crystal; system; functional; remark; result
reaction AlCl* + H* → Al* + HCl* on Al/Cu-terminated θ-CuAl2(101); -; rev-vdW-DF2; -; "Al-Cl distance in the transition state (breaking bond) 2.66 Å; Cl-H distance in the transition state (forming bond) 1.51 Å; magnitude of the transition state's imaginary frequency (rigid slab) 446 cm-1; net Bader charge on the adsorbate in the transition state 0.14 e; zero-point correction to the forward barrier -0.10 eV"
reaction Al(Me-amd)Cl2* → Al(Me-amd)Cl* + Cl* on Al/Cu-terminated η2-CuAl(001) (axes b < c < a); Me-amd: N,N'-dimethylacetamidinate; rev-vdW-DF2; -; "Al-Cl distance in the transition state (breaking bond) 3.28 Å; magnitude of the transition state's imaginary frequency (rigid slab) 50 cm-1; net Bader charge on the adsorbate in the transition state -1.66 e; zero-point correction to the forward barrier -0.02 eV"
the reaction Al(acac)Cl2* → Al(acac)Cl* + Cl* on Al-terminated Ni2Al3(10-11); acac: acetylacetonate; rev-vdW-DF2; -; "Al-Cl distance in the transition state (breaking bond) 3.22 Å; magnitude of the transition state's imaginary frequency (rigid slab) 45 cm-1; net Bader charge on the adsorbate in the transition state -2.54 e; zero-point correction to the forward barrier -0.01 eV"
Al(CH3)3Cl(ads) → Al(CH3)3(ads) + Cl(ads) on the Rh(100) surface; -; rev-vdW-DF2; further bonds break past the saddle; "Al-Cl distance in the transition state (breaking bond) 2.92 Å; magnitude of the transition state's imaginary frequency (rigid slab) 41 cm-1; net Bader charge on the adsorbate in the transition state -0.43 e; zero-point correction to the forward barrier -0.07 eV"
AlCl3(ads) → AlCl2(ads) + Cl(ads) on RuAl(100) (Al termination, F precoverage 13.0 nm⁻²); 1.07 nm² surface supercell; rev-vdW-DF2; "the barrier may be too high, as the path starts above the reactants' lowest state; the saddle has no imaginary mode on a rigid slab; the surface itself rearranges; the layer rearranges into a higher form than its reference, and a lower one may exist"; "Al-Cl distance in the transition state (breaking bond) 2.80 Å; net Bader charge on the adsorbate in the transition state 0.13 e; zero-point correction to the forward barrier 0.00 eV"
the reaction AlH2Cl* → AlH2* + Cl* on Al-terminated NiAl(100); -; rev-vdW-DF2; an earlier saddle may be higher; "Al-Cl distance in the transition state (breaking bond) 3.13 Å; magnitude of the transition state's imaginary frequency (rigid slab) 60 cm-1; net Bader charge on the adsorbate in the transition state -1.73 e; zero-point correction to the forward barrier -0.02 eV"